With r2SCAN meta-GGA, we obtain for the Mn2CrSbO6(0 1 1) surface (space group P2_1/c) a specific surface energy of 0.93 J/m2.
With r2SCAN+U, we obtain for Ti2Si2O7 (space group C2/m) a D_calc of 3.60 g cm⁻³ and a decomposition energy (negative if stable) of 3 meV/atom.